When Cu₂BeO₃ (Cmc2₁) is calculated with DFT-r2SCAN, the net magnetic moment μ is 0.3 μB/atom.
We ran r2SCAN+rVV10 on ordered Cs₀.₅Na₀.₅LaO₂ (P1̄) and found that its net magnetic moment μ is 0.0 μB/atom.
When V₄WN₅ (P6̄m2) is calculated with DFT-PBE, the net magnetic moment μ is 0.0 μB/atom.
When Ag₇O₈(O₂) (R3̄m) is calculated with DFT-r2SCAN, the net magnetic moment μ is 0.1 μB/atom.
We ran DFT-r2SCAN on NaTiAs (P4/nmm) and found that its net magnetic moment μ is 0.0 μB/atom.
We ran r2SCAN+rVV10 on Na₂Ni₅Co₂O₁₄ (P3̄) and found that its net magnetic moment μ is 0.0 μB/atom.
When Cs₃LiVS₅ (P1̄) is calculated with DFT-r2SCAN, the net magnetic moment μ is 0.0 μB/atom.
When Cs₂AuBi (Cmme) is calculated with r2SCAN+rVV10, the net magnetic moment μ is 0.0 μB/atom.
When LiNb2Ir2Al2 (P-4m2) is calculated with DFT-r2SCAN, the net magnetic moment μ is 0.0 μB/atom.
We ran DFT-r2SCAN on Th3P4-type Th₃Sb₄ and found that its net magnetic moment μ is 0.0 μB/atom.
When MnWMoO₇ (R3) is calculated with r2SCAN+U, the net magnetic moment μ is 0.0 μB/atom.
We ran DFT-PBE on VWB₂ (Amm2) and found that its net magnetic moment μ is 0.0 μB/atom.
When NaNdSe₂ (R3̄m) is calculated with DFT-PBE (remark: 4f moments left out), the net magnetic moment μ is 0.0 μB/atom.
We ran DFT-r2SCAN on ordered Cs₀.₅Li₁.₅CdSe₂ (P3m1) and found that its net magnetic moment μ is 0.0 μB/atom.
We ran DFT-PBEsol on RbBaLuF6 (P-6) and found that its net magnetic moment μ is 0.0 μB/atom.
We ran DFT-r2SCAN on La₃Nb₂N₆ (I4/mmm) and found that its net magnetic moment μ is 0.0 μB/atom.
We ran DFT-r2SCAN on CsV₂OS₂ (P4/mmm) and found that its net magnetic moment μ is 0.0 μB/atom.
We ran DFT-PBE on La₆Y₃Ni (Cmcm) and found that its net magnetic moment μ is 0.0 μB/atom.
We ran r2SCAN+U+rVV10 on monoclinic manganese metagermanate and found that its net magnetic moment μ is 0.0 μB/atom.
We ran DFT-r2SCAN on SrEuAs (I4/mmm) and found that its net magnetic moment μ is 2.5 μB/atom.
We ran DFT-r2SCAN on Ag2SrGeS4 (Pmn21) and found that its net magnetic moment μ is 0.0 μB/atom.
When BeAlB (P3̄m1) is calculated with DFT-r2SCAN, the net magnetic moment μ is 0.0 μB/atom.
We ran r2SCAN+rVV10 on tetragonal perovskite cesium lead chloride (P4/mbm) and found that its net magnetic moment μ is 0.0 μB/atom.
We ran DFT-r2SCAN on Li₃CdNb₂O₄ (R3̄m) and found that its net magnetic moment μ is 0.0 μB/atom.
We ran DFT-PBE on Li₃GdBr₆ (C2/m) and found that its net magnetic moment μ is 0.7 μB/atom.
When ordered NaAsSe₁.₅S₀.₅ (P1) is calculated with DFT-r2SCAN, the net magnetic moment μ is 0.0 μB/atom.
When CaFe₂O₂Se₂ (P2₁/c) is calculated with DFT-r2SCAN, the net magnetic moment μ is 0.0 μB/atom.
When BiHgOS (C2/m) is calculated with r2SCAN+D4, the net magnetic moment μ is 0.0 μB/atom.
When LaPdCd2 (Cmcm) is calculated with DFT-r2SCAN, the net magnetic moment μ is 0.0 μB/atom.
When NaPdF6 (R-3) is calculated with r2SCAN+rVV10, the net magnetic moment μ is 0.1 μB/atom.
We ran DFT-r2SCAN on Li₂Y₃CuGe₃ (R3m) and found that its net magnetic moment μ is 0.0 μB/atom.
We ran DFT-r2SCAN on Ti₄H (Pm3̄m) and found that its net magnetic moment μ is 0.0 μB/atom.